Simulation summary

According to ωB97M-V/C-PCM//B3LYP-D4, oxidation of the Ge-H bond of GeH2(GeH3)-H (Ge cluster model) by H2O2(aq) with HCl(aq) (one-step oxidation mechanism, with 3 additional explicit waters, etchant as a preformed complex at 1 M) (remark: this method missed its lab check; the change with temperature is unreliable; B3LYP-D4 and ωB97M-V disagree, so the saddle may be misplaced; probably too high, as this functional overestimates saddles with a long O-O bond; ωB97M-V's barriers for Ge and SiGe are far above those from measured etch rates) has a log10 of the Eyring rate per bond in s⁻¹ (80 °C, 1 mol/L of preassociated etchant) of -8.6.
According to HSE06 on r²SCAN geometries, an H atom (neighbours In at 1.80 Å (which has 5 O), In at 1.96 Å (5 O); nearest O at 2.47 and 2.48 Å) at an O vacancy with one H 3.5 Å away (charge -1; as H on metal; the missing O was bonded to 2 In and 1 Zn; the metals nearest to the vacant site are In at 1.6 Å, Zn at 1.7 Å, Zn at 1.8 Å, In at 3.6 Å and Zn at 4.0 Å) in amorphous 2:1:2 indium-gallium-zinc oxide (remark: such values missed their lab check, which had only other elements; a learned potential made the glass; metals trap two of the electrons, and in HSE06 such forms are almost never as stable as charge +1) has a quadrupole coupling C_Q of ²H of 0.079 MHz and a field-gradient asymmetry η of 0.03.
At the PBEsol on HSE06 geometries level, Ba on Hf's site next to S on O's site in monoclinic HfO2 [P21/c] (charge +1, spin 1/2, on the O site with 3 Hf at a mean 2.08 Å, about C1 symmetry, nucleus: O with 4 Hf at 2.12 to 2.29 Å and 1 O at 2.44 Å, 2.78 Å from the atom with the most spin) (remark: this charge is never the stable one) shows an isotropic ¹⁷O hyperfine coupling a of -3.40 MHz, an axial ¹⁷O hyperfine coupling b (A∥ = a + 2b) of -2.37 MHz, a quadrupole coupling eQVzz/h of ¹⁷O of -1.11 MHz and a net spin on the atom (in its Voronoi cell) of 0.016 electrons.
At the RPBE//r²SCAN+rVV10 level, the removal of one surface atom as SiH3(g) on 4H-polytype SiC(0001) with a single H on each top Si atom, after it has adsorbed 12.2 H per nm² (A = 0.98 nm² per surface cell) (remark: not checked against measurements; a rebuilt layer, which a real surface needn't reach; an upper bound; on the hexagonally stacked one of this polytype's two terraces) shows a removal energy (at the easiest site found, with any ligands taken from the surface) of 2.76 eV.